DFT results

the reactant adduct in the vapor-phase protolysis step BBr₃ + HCOOH → BBr₂OCHO + HBr (spin-zero state) was studied in PW6B95-D3(BJ)//ωB97X-D3(BJ) (remark: not checked against measurements), where its enthalpy at 298 K relative to the separated reactants equals -41.5 kJ/mol.

The initial uptake of triethylaluminium after the inhibitor (dimethylamino)trimethylsilane (100 Pa; a layer with a one-molecule gap in each cell wherever it stays) on bare Mo(110) versus amorphous SiO2 with 4.1 OH per nm² (precursor at 10 Pa) was studied in transition-state theory on r²SCAN+rVV10 (no better than guessing on published processes) (remark: this method missed its lab check on sticking probabilities; first steps on ideal surfaces, not a film's selectivity; one patch of a glass that a learned potential made; the slab has a lower form; this approach missed its lab check on selectivity; uptake on Mo(110) may be too high; uptake on SiO2 may be too high), where its log10 of the uptake rate on Mo(110) over that on SiO2 (150 °C) equals 1.7 and its log10 of the uptake rate on Mo(110) over that on SiO2 (250 °C) equals 2.6.

the Nb–Sn pair (neutral atoms, isolated) (lowest state found, E(AB) − E(A) − E(B)) was studied in scalar-relativistic ωB97M-V (remark: not checked against measurements), where its interaction energy (0.8 Å apart) equals 593.6 eV, its interaction energy (0.9 Å apart) equals 365.8 eV, its interaction energy (1 Å apart) equals 235.4 eV, its interaction energy (1.1 Å apart) equals 155.9 eV, its interaction energy (1.2 Å apart) equals 104.6 eV and its interaction energy (1.3 Å apart) equals 70.36 eV.

the oxidation reaction between H₂SO₅(aq) and the silicon-carbon bond of SiF₃-CH₃ (cluster representation of a low-permittivity organosilicate) (multi-step oxidation pathway, 3 extra explicit waters, 1 mol L⁻¹ pre-associated etchant) was studied in ωB97M-V/SMD//B3LYP-D4 (remark: this method missed its lab check; probably too high, as this functional overestimates saddles with a long O-O bond), where its Gibbs energy of the second transition state relative to the separated reactants (C-O forms, Si-C breaks, O-O breaks and H transfer, 25 °C) equals 158.6 kJ/mol.

the gas-phase reaction Al(CH3CH(CH3)O)(CH3)2 + Si(OH)(OSiH3)3 → Al(OSi(OSiH3)3)(CH3CH(CH3)O)(CH3) + CH4 (second reactant: a molecular model of a lone silanol; surface modeled: silica) was studied in ωB97X-D3(BJ) (remark: the new group bends back onto the metal, which a surface may not allow), where its Al-O distance (new bond in the first product) equals 1.72 Å, its Al-O Mayer bond order (new bond in the first product) equals 1.05 and its Hirshfeld charge on the Al in the first product equals 0.58 e.

Within r²SCAN on HSE06 geometries, Mn substituting for Hf (Mn_Hf) in baddeleyite-type HfO₂ (charge -2, spin 5/2, about C1 symmetry, nucleus: O with 3 Hf at 2.10 to 2.19 Å and 1 Mn at 2.22 Å, 2.22 Å from the atom with the most spin, mean of 2 alike) is found to have a quadrupole coupling eQVzz/h of ¹⁷O of -0.67 MHz and a net spin on the atom (in its Voronoi cell) of 0.039 electrons.

The (112̄4) facet of Ti in #194 (vicinal to (0001), no surface reconstruction) was studied in r²SCAN+rVV10 on rescaled PBEsol geometries (remark: not checked against measurements; run without spin, though a magnetic state lies lower), where its work function equals 3.37 eV. In experiments on Ti (hcp, P63/mmc), the work function is 4.33 eV.

The reaction BH2* + H* → BH* + H2(g) (elimination from an adsorbed fragment; the group's H leaves with the other site's H) at the two atoms of one dimer (Si-BH2 and Si-H) on otherwise H-covered Si(001) with a (2×1) reconstruction (surface supercell of 2.36 nm²) was studied in RPBE//r²SCAN+rVV10 (remark: not checked against measurements), where its activation barrier equals 2.57 eV.

TiP-type HfP in #194 (r²SCAN geometry) was studied in r²SCAN + Boltzmann transport with a constant relaxation time (remark: this method missed its lab check on Hall coefficients for a constant mean free path), where its ordinary weak-field Hall coefficient at 295 K (negative if electron-like) (field along a) equals -18.1 ×10⁻¹⁰ m³/C, its ordinary weak-field Hall coefficient at 295 K (negative if electron-like) (field along c) equals -6.39 ×10⁻¹⁰ m³/C and its ordinary weak-field Hall coefficient at 295 K (negative if electron-like) (averaged over directions) equals -14.2 ×10⁻¹⁰ m³/C.

Within PBE0-D3(BJ) on r²SCAN+rVV10 geometries, the reaction Ta-O + NH3 → Ta-NH2 + H-O of one molecule with one Ta-O bond in amorphous Ta2O5 (at one 2.04 Å bond picked for a low transition state, with the attacked Ta bonded to 6 O, and the leaving O to 2 Ta at an angle of 159° to the bond) (remark: a learned potential made the glass; the attacked bond doesn't fully break) is found to have a calculated gap of the cell at Γ (in the product) of 5.51 eV.

One He atom in p-OSG (SiCOH) with 2 CH3 per 3 Si (cell composition Si₂₇C₁₈O₄₅H₅₄) (one amorphous cell, at the diffusion path's bottleneck, nearest atom 2.95 Å from its center in the gas-free matrix, minimum penetrant–matrix distance He–H 2.98 Å) was studied in r²SCAN+rVV10 (remark: not checked against measurements; the glass is a bond-switching model; the top is approximate, as no saddle converged), where its barrier to permeation (highest point of the easiest path through the glass, relative to the free gas) equals -0.01 eV, its barrier to diffusion (highest point of the easiest path through the glass, relative to the lowest site) equals 0.02 eV and its zero-point correction to the barrier to permeation equals 0.01 eV.

Within B2GP-PLYP-D3(BJ)//ωB97X-D3(BJ), the reaction CH₂FBr(g) → CH₂F(g) + Br(g) (remark: not checked against measurements) is found to have a bond dissociation energy at 0 K of 2.83 eV.

Within r²SCAN+rVV10, a full inhibitor layer of diethyl sulfide (bound by Et2S → C2H5S* + C2H5*) on bare Ru(0001) slab (surface cell area 1.57 nm², 2.5 molecules nm⁻²) (remark: this method missed its lab check on layers' densities and losses; this form may be reached only by further steps) is found to have a mean reaction energy per molecule of -3.01 eV and a reaction energy of putting back the most weakly held molecule of -2.87 eV.

An In atom (bonded to 5 O; 3.78 Å from the defect) at an O vacancy holding one H (charge +1; as H on metal; the missing O was bonded to 3 In; nearest metals In at 2.0 Å, In at 2.2 Å, In at 2.5 Å, In at 3.2 Å and In at 3.7 Å) in amorphous In2O3 was studied in HSE06 on r²SCAN geometries (remark: such values missed their lab check, which had only other elements; a learned potential made the glass), where its quadrupole coupling C_Q of ¹¹⁵In equals -323 MHz.

Within ωB97M-V//ωB97X-D3(BJ), gaseous Co(CO)(NO)(SMe2) (name: carbonyl(dimethyl sulfide)(nitrosyl)cobalt) (remark: not checked against measurements; spin-contaminated) is found to have a vertical ionization energy of 6.80 eV, an adiabatic ionization energy of 6.48 eV and an adiabatic electron affinity of 0.54 eV.

Within HSE06 on r²SCAN geometries, an O atom (bonded to 2 In and 1 Ga; 2.55 Å from the defect) at interstitial H (charge -1; as a hydroxyl; nearest metals In at 2.6 Å, Ga at 2.8 Å, Ga at 2.8 Å, In at 2.9 Å and Ga at 3.0 Å) in non-crystalline In-Ga oxide of metal composition In:Ga = 3:1 (remark: such values missed their lab check; a learned potential made the glass; it may ionize in a larger cell; metals trap two of the electrons, and in HSE06 such forms are almost never as stable as charge +1) is found to have a quadrupole coupling C_Q of ¹⁷O of -1.44 MHz.

Within transition-state theory on rev-vdW-DF2//r²SCAN+rVV10, bis(ethylbenzene)molybdenum adsorbed on a full inhibitor layer of acetic acid (bound by AcOH → C2H3O* + O* + ½ H2; 3.9 per nm²), less one molecule per cell, on bare Mo(110) slab (supercell area of 1.54 nm²) (remark: not checked against measurements; the adsorbed precursor is ionized, so this holds only at about one per cell; with estimated vibrations) is found to have a Arrhenius activation energy of molecular desorption (250 °C) of 1.38 eV, a log10 of the rate constant of molecular desorption in s⁻¹ (150 °C) of 2.0, a log10 of the rate constant of molecular desorption in s⁻¹ (250 °C) of 5.2 and a log10 of the rate constant of molecular desorption in s⁻¹ (350 °C) of 7.3.

an adlayer of IrCp on Ir(111) (A = 1.03 nm²) was studied in optB88-vdW//rev-vdW-DF2 (remark: not checked against measurements), where its mean formation energy per adsorbate (1.0 per nm², against Ir(s), CH4(g) and H2(g)) equals 4.88 eV, its mean formation energy per adsorbate (1.9 per nm², against Ir(s), CH4(g) and H2(g)) equals 5.05 eV, its mean formation energy per adsorbate (2.9 per nm², against Ir(s), CH4(g) and H2(g)) equals 5.11 eV and its mean formation energy per adsorbate (3.9 per nm², against Ir(s), CH4(g) and H2(g)) equals 5.25 eV.

Mg₃Pt in #194 (r²SCAN geometry) was studied in HSE06 + Boltzmann transport with a constant mean free path (remark: the same calculation in r2SCAN missed its lab check; a component's sign depends on the scattering that is assumed), where its ordinary weak-field Hall coefficient at 295 K (negative if electron-like) (field along a) equals -0.359 ×10⁻¹⁰ m³/C, its ordinary weak-field Hall coefficient at 295 K (negative if electron-like) (field along c) equals 1.08 ×10⁻¹⁰ m³/C and its ordinary weak-field Hall coefficient at 295 K (negative if electron-like) (averaged over directions) equals 0.122 ×10⁻¹⁰ m³/C.

Within HISS, an N(Si)2 dangling-bond defect near the interfaces of Si₃N₄ with the polar faces of GaN (3.4 Å into the amorphous Si3N4 from interface 2, the N face, (000-1), of GaN against Si3N4, Fermi level at the VBM of GaN, against H2 molecules) (remark: one site in one model; the defect moves or rebonds away from this site; not checked against measurements) is found to have a formation energy from the H-passivated site (charge +1) of 0.71 eV.

Within DD-RSH-CAM, Rh substituting for Zr (Rh_Zr) in ZrO₂ in #29 is found to have a distance from the Rh atom to its nearest neighbour, O (charge -3) of 1.99 Å and a displacement of the Rh atom from the lattice site (charge -3) of 0.98 Å.

Within HSE06 on r²SCAN geometries, a Zn atom (bonded to 4 O; 2.69 Å from the defect) at an O vacancy holding one H (charge -1; as H on metal; the missing O was bonded to 2 In and 1 Ga; nearest metals Ga at 1.8 Å, In at 2.2 Å, Zn at 2.7 Å, Ga at 3.0 Å and In at 3.2 Å) in InGaZnO₄ in a low-density amorphous state at 4.75 g/cm³ (remark: such values missed their lab check; a learned potential made the glass; it may ionize in a larger cell; metals trap two of the electrons, and in HSE06 such forms are almost never as stable as charge +1) is found to have a quadrupole coupling C_Q of ⁶⁷Zn of -18.5 MHz.

Within r²SCAN+rVV10, the band of the O-H stretch of OH bonded to Hf (the lower in wavenumber of 2 such; one mode per cell) at the reacting site after the step Hf-O-H* + SiH3(NiPr2) → Hf-O-SiH3* + HNiPr2 (earlier: HfCl4 binds at O-H and loses Cl as HCl, then H2O replaces the grafted group's Cl with OH, releasing HCl (three times)) on α-cristobalite SiO₂(101) slab bearing 4.9 single silanols (≡Si-OH) per square nanometer of surface (simulation cell of 1.6 nm²) (remark: the product may have lower forms) is found to have a mean length of the stretching bonds of 0.962 Å and a Cartesian force constant between the bond's two atoms (along the bond) of 49.8 eV/Å².

Cu_N in free-standing monolayer h-BN was studied in r²SCAN+rVV10 (remark: not checked against measurements), where its formation energy when neutral (from fcc Cu and N2 gas) equals 9.11 eV.

gaseous SnOF (name: fluorooxotin) was studied in ωB97X-D3(BJ), where its Sn-O distance equals 1.996 Å, its Sn-F distance equals 1.936 Å and its F-Sn-O angle equals 94 degrees.

the elementary step CO₂* → CO* + O* on CO-precovered Rh(111) (9.9 CO/nm²) (A = 1.01 nm²) was studied in rev-vdW-DF2 (remark: this method missed its lab check on clean surfaces' barriers; the barrier may be too high, as the path starts above the reactants' lowest state), where its activation barrier from the adsorbed reactant equals 1.36 eV, its reverse activation barrier from the separately adsorbed products equals 1.06 eV, its energy of the transition state relative to the gas-phase reactant equals 1.11 eV and its energy of the transition state less that on the clean surface, both relative to the gas equals 0.80 eV.

(CH₃)₃CN adsorbed on the Si-terminated TaSi₂(101̄2) surface was studied in rev-vdW-DF2 (remark: this method missed its lab check), where its formation energy (against CH4(g), NH3(g) and H2(g)) equals 1.53 eV.

Within B3LYP-D4/C-PCM, the first intermediate in the aqueous cleavage of the Ta-O bond of TaO(OH)2-OTaO(OH)2 (a cluster model of Ta2O5) by HF2⁻ (3 further explicit waters, etchant at 1 mol/L, a path on which the metal first binds the new group; at this point: with the bond whole and a new group other than water on the metal) is found to have a Ta-O distance (bond to the leaving group) of 1.874 Å, a Ta-F distance (new bond) of 1.992 Å and an angle between the new bond and the bond to the leaving group of 168 degrees.

Within r²SCAN ΔSCF on HSE06 geometries, an O atom (bonded to 2 Si at 1.62 to 1.63 Å with an angle of 148°; 2.0 Å from the defect's centre; 0.7 Å into the Si from the interface) at a Si dangling bond (backed by two Si and one O) with added F (charge 0; 0.7 Å into the Si from the interface) in a stack of SiO₂ layer on the (001) surface of silicon (remark: atoms' shifts narrowly missed their lab check; one small model of the interface; includes this model's interface dipole) is found to have a core-level O 1s binding-energy shift (relative to the mean line inside the amorphous SiO2 without the defect) of -1.30 eV.

Within r²SCAN on r²SCAN+rVV10 geometries, a C atom (bonded to 3 H and N; one of 6 alike) of gaseous (cyclopentadienyl)tris(dimethylamido)hafnium (HfCp(NMe2)3) (molecule in isolation) is found to have a Bader charge of C (ground state) of 0.41 e, a Bader charge of C (with the core hole, counting its charge) of -0.76 e and a range of the initial-state C 1s shifts over the like atoms (highest less lowest) of 0.30 eV.

V_O in amorphous Ga-Zn-O (Ga:Zn = 2:1 at. ratio) (S8 (168-atom structural model)) was studied in DD-PBE0 (remark: a learned potential made the glass; not checked against measurements; corrected for the glass's own relaxation), where its transition level below conduction band (+2/0, between each charge's most stable site) equals 1.04 eV.

gaseous C6F6⁻ (doublet, anion of: hexafluorobenzene) was studied in ωB97X-D3(BJ), where its lowest Hirshfeld spin population on one C atom equals 0.07 and its highest Hirshfeld spin population on one C atom equals 0.24.